First-principles data

HISS gives the (100) surface of YRh₂GaSi (space group P4/nmm, no. 129) (4.1 Å film) a calculated band gap of 0.00 eV.